formula  case  method  remark  result
BaZrO₃ perovskite  (111) film at -2% biaxial strain, space group P-1  PBEsol  not checked against measurements  ΔE_strain relative to the unstrained structure 52.7 meV per formula unit; average in-plane stress (tensile positive) -6.0 GPa
rutile TiO₂  (111) film clamped to the lattice of MoO2, space group C2/c  LDA  not checked against measurements  ΔE_strain relative to the unstrained structure 83.9 meV per formula unit; average in-plane stress (tensile positive) 7.7 GPa; in-plane misfit strain from the basal lattice constant (tensile positive) 5.77 %; c-parameter misfit strain imposed on the film plane (+ tensile, − compressive) -5.52 %
perovskite LaAlO3  (001) film at -2% biaxial strain, space group I4/mcm  r²SCAN+rVV10  not checked against measurements  ΔE_strain relative to the unstrained structure 47.7 meV per formula unit; average in-plane stress (tensile positive) -7.9 GPa
SrTiO₃ perovskite  (001) film at -1% biaxial strain, space group I4cm  LDA  not checked against measurements  ΔE_strain relative to the unstrained structure 6.8 meV per formula unit; average in-plane stress (tensile positive) -2.6 GPa